DFT results

Pb2CdO3 (P-3) | r2SCAN+rVV10 | D_calc 8.00 g/cm³ | cohesive energy (E_coh) 3.83 eV atom⁻¹
AgPdSr₂ (Amm2, No. 38) | r2SCAN | D_calc 5.52 g/cm³ | energy above the convex hull of competing phases 6 meV atom⁻¹ | cohesive energy (E_coh) 3.10 eV atom⁻¹ | N(EF) 0.44 per eV per atom
Hf₄NaP₅ (I4/m, No. 87) | r2SCAN | D_calc 8.04 g/cm³ | energy above the convex hull of competing phases 24 meV atom⁻¹ | cohesive energy (E_coh) 5.57 eV atom⁻¹ | N(EF) 0.27 per eV per atom
Sr(PF6)2 (P-4m2) | r2SCAN+rVV10 | D_calc 3.07 g/cm³ | energy above the convex hull of competing phases 3 meV atom⁻¹ | cohesive energy (E_coh) 4.46 eV atom⁻¹
PtSr (Cmcm, No. 63) | PBE | D_calc 8.68 g/cm³ | cohesive energy (E_coh) 4.36 eV atom⁻¹ | N(EF) 0.19 per eV per atom
trizinc bis(orthophosphate) (P1̄, No. 2) | r2SCAN+rVV10 | D_calc 4.49 g/cm³ | energy above the convex hull of competing phases 6 meV atom⁻¹ | cohesive energy (E_coh) 4.85 eV atom⁻¹; vs measured: Zn3(PO4)2 (monoclinic): density 4 g/cm³ (288 K)
InZnF₃ (Pm3̄m, No. 221) | r2SCAN | D_calc 5.65 g/cm³ | energy above the convex hull of competing phases 68 meV atom⁻¹ | cohesive energy (E_coh) 3.54 eV atom⁻¹
CaThGe3 (Pmma) | r2SCAN | D_calc 6.67 g/cm³ | energy above the convex hull of competing phases 86 meV atom⁻¹ | cohesive energy (E_coh) 4.55 eV atom⁻¹ | N(EF) 0.30 per eV per atom
IrPrGe (P4/nmm, No. 129) | r2SCAN | D_calc 10.46 g/cm³ | energy above the convex hull of competing phases 32 meV atom⁻¹ | N(EF) 0.38 per eV per atom
HgRa₂P₂ (Ibam, No. 72) | r2SCAN+rVV10 | D_calc 7.24 g/cm³ | energy above the convex hull of competing phases 73 meV atom⁻¹ | cohesive energy (E_coh) 3.06 eV atom⁻¹
SrLa2C6 (Fmmm) | r2SCAN+rVV10 | D_calc 4.66 g/cm³ | energy above the convex hull of competing phases 15 meV atom⁻¹ | cohesive energy (E_coh) 6.55 eV atom⁻¹ | N(EF) 0.22 per eV per atom
BaSbS₃ (P2₁/c, No. 14) | r2SCAN+rVV10 | D_calc 4.28 g/cm³ | energy above the convex hull of competing phases 32 meV atom⁻¹ | cohesive energy (E_coh) 4.05 eV atom⁻¹